DFT results

When BaGeS2O8 in R-3m, no. 166 is calculated with DFT (r2SCAN), the computed lowest direct bandgap is 4.47 eV.

We ran r2SCAN+rVV10 on barium nickel protactinium sulfide (Ba2NiPaS5) in Cmc21, no. 36 and found that its computed lowest direct bandgap is 0.41 eV and its computed E_gap with SO coupling is 0.26 eV.